Computed values

Q: What does SevenNet-0 (machine-learned potential) give for ZrMn2O6 (No. 162) (remark: not the ground state)?
A: The elastic stiffness c44 is 96.86 GPa, the polycrystalline Poisson's ratio ν (Hill average) is 0.341, the isotropic aggregate V_P is 8.160 km/s, the transverse sound velocity v_t of the polycrystalline aggregate is 4.011 km/s and the Debye temperature Θ_D from the average sound velocity is 605.3 K.

Q: What does Stillinger-Weber (force field) give for ZnHg2SeTe2 (No. 156)?
A: The elastic stiffness c44 is 14.91 GPa, the polycrystalline Poisson's ratio ν (Hill average) is 0.341, the isotropic aggregate V_P is 3.103 km/s, the transverse sound velocity v_t of the polycrystalline aggregate is 1.525 km/s and the Debye temperature Θ_D from the average sound velocity is 164.1 K.

Q: What does PBEsol give for RbLi2As (R3m)?
A: The elastic stiffness c44 is 0.52 GPa and the polycrystalline Poisson's ratio ν (Hill average) is 0.316.

Task: estimate the PBEsol result for TaMo5Rh2 (No. 115).
Answer: elastic stiffness c44 73.02 GPa, polycrystalline Poisson's ratio ν (Hill average) 0.329, isotropic aggregate V_P 5.931 km/s, transverse sound velocity v_t of the polycrystalline aggregate 2.994 km/s and Debye temperature Θ_D from the average sound velocity 402.9 K

Task: estimate the Stillinger-Weber (force field) result for ordered CdSe0.8Te0.2 (No. 160).
Answer: elastic stiffness c44 25.96 GPa, polycrystalline Poisson's ratio ν (Hill average) 0.268, isotropic aggregate V_P 3.876 km/s, transverse sound velocity v_t of the polycrystalline aggregate 2.183 km/s and Debye temperature Θ_D from the average sound velocity 235.7 K

Task: estimate the MACE-MPA-0 (machine-learned potential) result for Sr2SeH2 (P-3m1).
Answer: elastic stiffness c44 35.68 GPa, polycrystalline Poisson's ratio ν (Hill average) 0.212, isotropic aggregate V_P 4.735 km/s, transverse sound velocity v_t of the polycrystalline aggregate 2.861 km/s and Debye temperature Θ_D from the average sound velocity 332.3 K

Task: estimate the SevenNet-l3i5 (machine-learned potential) result for ZnSc2O (R3m).
Answer: elastic stiffness c44 63.27 GPa, polycrystalline Poisson's ratio ν (Hill average) 0.319, isotropic aggregate V_P 7.023 km/s, transverse sound velocity v_t of the polycrystalline aggregate 3.622 km/s and Debye temperature Θ_D from the average sound velocity 479.0 K

Q: What does SevenNet-l3i5 (machine-learned potential) give for Cs2AuBr (No. 123)?
A: The elastic stiffness c44 is 3.94 GPa, the polycrystalline Poisson's ratio ν (Hill average) is 0.328, the isotropic aggregate V_P is 1.966 km/s, the transverse sound velocity v_t of the polycrystalline aggregate is 0.994 km/s and the Debye temperature Θ_D from the average sound velocity is 94.81 K.

Q: What does PBEsol give for BeAg2PbSe4 (No. 82)?
A: The elastic stiffness c44 is 21.00 GPa, the polycrystalline Poisson's ratio ν (Hill average) is 0.370, the isotropic aggregate V_P is 3.512 km/s, the transverse sound velocity v_t of the polycrystalline aggregate is 1.594 km/s and the Debye temperature Θ_D from the average sound velocity is 184.2 K.

Task: estimate the SevenNet-l3i5+D3(BJ) (machine-learned potential) result for CsAcTeSe (No. 160).
Answer: elastic stiffness c44 12.89 GPa, transverse sound velocity v_t of the polycrystalline aggregate 1.420 km/s and Debye temperature Θ_D from the average sound velocity 137.2 K

Q: What does PET-OMAD-S+D3(BJ) (machine-learned potential) give for Cd2Mg2S3Te (No. 160)?
A: The elastic stiffness c44 is 13.98 GPa, the polycrystalline Poisson's ratio ν (Hill average) is 0.373, the isotropic aggregate V_P is 4.229 km/s, the transverse sound velocity v_t of the polycrystalline aggregate is 1.901 km/s and the Debye temperature Θ_D from the average sound velocity is 218.5 K.

Task: estimate the SevenNet-0 (machine-learned potential) result for NaLuBi2O6 (No. 146).
Answer: elastic stiffness c44 36.36 GPa, polycrystalline Poisson's ratio ν (Hill average) 0.309, isotropic aggregate V_P 4.090 km/s, transverse sound velocity v_t of the polycrystalline aggregate 2.151 km/s and Debye temperature Θ_D from the average sound velocity 289.6 K

Task: estimate the PET-OMat-S (machine-learned potential) result for TiVPd2Si4 (No. 123).
Answer: elastic stiffness c44 36.54 GPa, polycrystalline Poisson's ratio ν (Hill average) 0.407, isotropic aggregate V_P 5.504 km/s, transverse sound velocity v_t of the polycrystalline aggregate 2.177 km/s and Debye temperature Θ_D from the average sound velocity 305.7 K

Task: estimate the PET-OMAD-S (machine-learned potential) result for Pb2SbBr (R-3m).
Answer: elastic stiffness c44 25.57 GPa, polycrystalline Poisson's ratio ν (Hill average) 0.329, isotropic aggregate V_P 2.809 km/s, transverse sound velocity v_t of the polycrystalline aggregate 1.420 km/s and Debye temperature Θ_D from the average sound velocity 148.7 K

Q: What does Stillinger-Weber (force field) give for Hg3Zn4Te7 (I-4m2)?
A: The elastic stiffness c44 is 18.68 GPa, the polycrystalline Poisson's ratio ν (Hill average) is 0.340, the isotropic aggregate V_P is 3.215 km/s, the transverse sound velocity v_t of the polycrystalline aggregate is 1.584 km/s and the Debye temperature Θ_D from the average sound velocity is 169.4 K.

Q: What does PET-OMAD-S (machine-learned potential) give for Ti3Ir2Pt (No. 123)?
A: The elastic stiffness c44 is 80.04 GPa, the polycrystalline Poisson's ratio ν (Hill average) is 0.341, the isotropic aggregate V_P is 4.840 km/s, the transverse sound velocity v_t of the polycrystalline aggregate is 2.380 km/s and the Debye temperature Θ_D from the average sound velocity is 324.3 K.